First-principles data

[PBEsol on HSE06 geometries] zinc-blende SiGe (F-43m), vacancy of Ge next to a vacancy of Si, an ordered alloy, charge -3, spin 1/2, about C1 symmetry, nucleus: Ge with 3 Si at 2.43 to 2.45 Å, 3.3 Å from the atom with the most spin (remark: sensitive to the k-mesh; rough, as it's sensitive to the k-mesh; the isotropic part lacks core polarization): ⁷³Ge Fermi contact hyperfine interaction = -4.63 MHz, b(⁷³Ge) (hyperfine tensor with A∥ = a + 2b) = -0.12 MHz